DFT results

At the PBE0-D3(BJ) on r2SCAN+rVV10 geometries level, the reaction Ta-N + CH3OH → Ta-OCH3 + H-N of one molecule with one Ta-N bond in Ta3N5 (amorphous) (at one 2.04 Å bond picked as typical, with the attacked Ta bonded to 6 N, and the leaving N to 4 Ta at angles of 99°, 112° and 127° to the bond) (remark: a learned potential made the glass; the molecule splits at another bond first; the attacked bond doesn't fully break) shows a calculated Γ–Γ gap of the periodic cell in the product configuration of 2.97 eV.
According to PBE0-D3(BJ) on r2SCAN+rVV10 geometries, the reaction La-O + CH3OH → La-OCH3 + H-O of one molecule with one La-O bond in LaAlO3 (amorphous) (at one 2.79 Å bond picked for a low transition state, with the attacked La bonded to 6 O, and the leaving O to 4 La at angles of 87°, 127° and 130° to the bond) (remark: a learned potential made the glass; the molecule falls apart with no barrier; the attacked bond doesn't fully break) has a calculated Γ–Γ gap of the periodic cell in the product configuration of 6.14 eV.
At the PBE0-D3(BJ) on r2SCAN+rVV10 geometries level, the reaction Si-O + NH3 → Si-NH2 + H-O of one molecule with one Si-O bond in Hf2Si2O5N2 (amorphous) (at one 1.61 Å bond picked for a low transition state, with the attacked Si bonded to 3 O and 1 N, and the leaving O to 1 Si and 1 Hf at an angle of 166° to the bond) (remark: a learned potential made the glass; the highest of 2 saddles; the attacked bond doesn't fully break; a higher saddle may lie on the way) shows a calculated zone-center band gap of the transition-state supercell of 4.87 eV.
According to PBE0-D3(BJ) on r2SCAN+rVV10 geometries, the reaction Zn-O + H2 → Zn-H + H-O of one molecule with one Zn-O bond in Zn2SiO4 (amorphous) (at one 2.07 Å bond picked as typical, with the attacked Zn bonded to 5 O, and the leaving O to 1 Si and 3 Zn at angles of 96°, 117° and 121° to the bond) (remark: a learned potential made the glass; reducing the cations instead may be far more favourable) has a calculated Γ–Γ gap of the periodic cell in the product configuration of 4.73 eV.
According to r2SCAN+rVV10, the reaction Na-O + HF → Na-F + H-O of one molecule with one Na-O bond in amorphous Na2Si2O5 (at one 2.2 Å bond picked for a low transition state and for a low product, with the attacked Na bonded to 3 O, and the leaving O to 1 Si and 2 Na at angles of 87° and 145° to the bond) (remark: a learned potential made the glass) has a calculated gamma-point energy gap of the simulation cell before exposure to the molecule of 3.90 eV.
According to r2SCAN+rVV10, the reaction P-O + CH3OH → P-OCH3 + H-O of one molecule with one P-O bond in borophosphosilicate glass with three B and two P to 14 Si (modelled as Si28B6P4O75) (at one 1.59 Å bond picked as typical, with the attacked P bonded to 4 O, and the leaving O to 1 P and 1 Si at an angle of 129° to the bond) (remark: the glass is a bond-switching model; the highest of 3 saddles; the H passes by way of another atom; a higher saddle may lie on the way) has a calculated zone-center band gap of the transition-state supercell of 5.44 eV.
At the PBE0-D3(BJ) on r2SCAN+rVV10 geometries level, the reaction Si-N + HCl → Si-Cl + H-N of one molecule with one Si-N bond in Si-rich a-SiN:H with 13 at.% H (Si52N56H16 model) (at one 1.78 Å bond picked for a low transition state, with the attacked Si bonded to 3 N and 1 Si, and the leaving N to 3 Si at angles of 103° and 113° to the bond) (remark: the glass is a bond-switching model) shows a calculated gamma-point energy gap of the simulation cell before exposure to the molecule of 3.99 eV and a calculated Γ-point band gap of the supercell in the pre-reaction complex of 3.96 eV.
At the PBE0-D3(BJ) on r2SCAN+rVV10 geometries level, the reaction In-O + HCl → In-Cl + H-O of one molecule with one In-O bond in InGaZnO4 (amorphous) (at one 2.12 Å bond picked for a low transition state, with the attacked In bonded to 6 O, and the leaving O to 1 Zn and 2 In at angles of 116° and 138° to the bond) (remark: a learned potential made the glass) shows a calculated gamma-point energy gap of the simulation cell before exposure to the molecule of 3.24 eV.
According to PBE0-D3(BJ) on r2SCAN+rVV10 geometries, the reaction Si-N + H2S → Si-SH + H-N of one molecule with one Si-N bond in Si2N2O (amorphous) (at one 1.87 Å bond picked for a low transition state and for a low product, with the attacked Si bonded to 1 O and 3 N, and the leaving N to 3 Si at angles of 89° and 153° to the bond) (remark: a learned potential made the glass; a higher saddle may lie on the way) has a calculated zone-center band gap of the transition-state supercell of 5.14 eV.
According to PBE0-D3(BJ) on r2SCAN+rVV10 geometries, the reaction Zr-O + NH3 → Zr-NH2 + H-O of one molecule with one Zr-O bond in Zr2Al2O7 (amorphous) (at one 2.17 Å bond picked as typical, with the attacked Zr bonded to 8 O, and the leaving O to 1 Al and 2 Zr at angles of 97° and 112° to the bond) (remark: a learned potential made the glass) has a calculated gamma-point energy gap of the simulation cell before exposure to the molecule of 6.10 eV and a calculated Γ-point band gap of the supercell in the pre-reaction complex of 5.84 eV.
At the PBE0-D3(BJ) on r2SCAN+rVV10 geometries level, the reaction La-O + NH3 → La-NH2 + H-O of one molecule with one La-O bond in amorphous La2Si2O7 (at one 2.64 Å bond picked as typical, with the attacked La bonded to 8 O, and the leaving O to 1 Si and 3 La at angles of 94°, 98° and 113° to the bond) (remark: a learned potential made the glass) shows a calculated gamma-point energy gap of the simulation cell before exposure to the molecule of 6.96 eV and a calculated Γ-point band gap of the supercell in the pre-reaction complex of 7.08 eV.
According to r2SCAN+rVV10, the reaction Si-O + H2 → Si-H + H-O of one molecule with one Si-O bond in Si4O5N2 (amorphous) (at one 1.62 Å bond picked as typical, with the attacked Si bonded to 3 O and 1 N, and the leaving O to 2 Si at an angle of 124° to the bond) (remark: a learned potential made the glass) has a calculated gamma-point energy gap of the simulation cell before exposure to the molecule of 4.91 eV and a calculated Γ-point band gap of the supercell in the pre-reaction complex of 4.94 eV.
At the r2SCAN+rVV10 level, the reaction Si-Si + CH3OH → Si-OCH3 + H-Si of one molecule with one Si-Si bond in a-Si:H with 10 at.% H (H12Si108 model) (at one 2.47 Å bond picked for a low transition state, with the attacked Si bonded to 4 Si, and the leaving Si to 4 Si at angles of 102°, 104° and 135° to the bond) (remark: a learned potential made the glass; the highest of 3 saddles) shows a calculated zone-center band gap of the transition-state supercell of 0.98 eV.
According to PBE0-D3(BJ) on r2SCAN+rVV10 geometries, the reaction Si-O + HF → Si-F + H-O of one molecule with one Si-O bond in Y2Si2O7 (amorphous) (at one 1.61 Å bond picked for a low transition state, with the attacked Si bonded to 4 O, and the leaving O to 1 Si and 2 Y at angles of 88° and 141° to the bond) (remark: a learned potential made the glass) has a calculated gamma-point energy gap of the simulation cell before exposure to the molecule of 6.71 eV.
At the r2SCAN+rVV10 level, the reaction Ge-Ge + HCl → Ge-Cl + H-Ge of one molecule with one Ge-Ge bond in GeSe (amorphous) (at one 2.5 Å bond picked as typical, with the attacked Ge bonded to 3 Se and 1 Ge, and the leaving Ge to 4 Ge at angles of 82°, 107° and 112° to the bond) (remark: a learned potential made the glass) shows a calculated gamma-point energy gap of the simulation cell before exposure to the molecule of 0.94 eV, a calculated Γ-point band gap of the supercell in the pre-reaction complex of 0.92 eV, a calculated zone-center band gap of the transition-state supercell of 0.77 eV and a calculated Γ–Γ gap of the periodic cell in the product configuration of 1.12 eV.
According to PBE0-D3(BJ) on r2SCAN+rVV10 geometries, the reaction Si-O + NH3 → Si-NH2 + H-O of one molecule with one Si-O bond in densified vitreous SiO2 (at one 1.62 Å bond picked as typical, with the attacked Si bonded to 4 O, and the leaving O to 2 Si at an angle of 137° to the bond) (remark: the glass is a bond-switching model; the attacked bond doesn't fully break) has a calculated zone-center band gap of the transition-state supercell of 6.97 eV and a calculated Γ–Γ gap of the periodic cell in the product configuration of 7.78 eV.
At the r2SCAN+rVV10 level, the reaction Mg-O + NH3 → Mg-NH2 + H-O of one molecule with one Mg-O bond in MgSiO3 (amorphous) (at one 1.96 Å bond picked as typical, with the attacked Mg bonded to 4 O, and the leaving O to 1 Si and 3 Mg at angles of 90°, 95° and 156° to the bond) (remark: a learned potential made the glass) shows a calculated gamma-point energy gap of the simulation cell before exposure to the molecule of 4.24 eV and a calculated Γ-point band gap of the supercell in the pre-reaction complex of 4.21 eV.
At the r2SCAN+rVV10 level, the reaction Si-H + HBr → Si-Br + H2 of one molecule with one Si-H bond in amorphous SiCN:H with a hydrogen content of 21 at.% (simulation cell Si46N32C26H28) (at one 1.5 Å bond picked as typical, with the attacked Si bonded to H at 1.50, C at 1.82, C at 1.84 and C at 1.88 Å, and the leaving H to 1 Si) (remark: the glass is a bond-switching model; this glass's gap and easiest reactions may be those of defects) shows a calculated gamma-point energy gap of the simulation cell before exposure to the molecule of 1.77 eV, a calculated Γ-point band gap of the supercell in the pre-reaction complex of 1.40 eV, a calculated zone-center band gap of the transition-state supercell of 1.38 eV and a calculated Γ–Γ gap of the periodic cell in the product configuration of 1.69 eV.
According to PBE0-D3(BJ) on r2SCAN+rVV10 geometries, the reaction Nb-O + HBr → Nb-Br + H-O of one molecule with one Nb-O bond in amorphous Nb2O5 (at one 2.01 Å bond picked as typical, with the attacked Nb bonded to 5 O, and the leaving O to 2 Nb at an angle of 141° to the bond) (remark: a learned potential made the glass) has a calculated gamma-point energy gap of the simulation cell before exposure to the molecule of 5.09 eV.
At the PBE0-D3(BJ) on r2SCAN+rVV10 geometries level, the reaction Se-Se + H2S → Se-SH + H-Se of one molecule with one Se-Se bond in GeSe2 (amorphous) (at one 2.35 Å bond picked as typical, with the attacked Se bonded to 1 Se and 1 Ge, and the leaving Se to 1 Se and 1 Ge at an angle of 94° to the bond) (remark: a learned potential made the glass) shows a calculated gamma-point energy gap of the simulation cell before exposure to the molecule of 2.59 eV, a calculated Γ-point band gap of the supercell in the pre-reaction complex of 2.58 eV and a calculated Γ–Γ gap of the periodic cell in the product configuration of 2.58 eV.
At the PBE0-D3(BJ) on r2SCAN+rVV10 geometries level, the reaction Sn-O + CH3OH → Sn-OCH3 + H-O of one molecule with one Sn-O bond in SnO2 (amorphous) (at one 2.28 Å bond picked as typical, with the attacked Sn bonded to 6 O, and the leaving O to 3 Sn at angles of 100° and 136° to the bond) (remark: a learned potential made the glass) shows a calculated gamma-point energy gap of the simulation cell before exposure to the molecule of 3.02 eV.
According to PBE0-D3(BJ) on r2SCAN+rVV10 geometries, the reaction Si-CH3 + H2S → Si-SH + CH4 of one molecule with one Si-CH3 bond in amorphous Si40C44H60 (SiC:H, [H] = 42 at.%) (at one 1.88 Å bond picked as typical, with the attacked Si bonded to 4 C, and the leaving C to 3 H and 1 Si at angles of 106°, 108° and 120° to the bond) (remark: the glass is a bond-switching model) has a calculated gamma-point energy gap of the simulation cell before exposure to the molecule of 4.47 eV, a calculated Γ-point band gap of the supercell in the pre-reaction complex of 4.46 eV, a calculated zone-center band gap of the transition-state supercell of 3.19 eV and a calculated Γ–Γ gap of the periodic cell in the product configuration of 4.44 eV.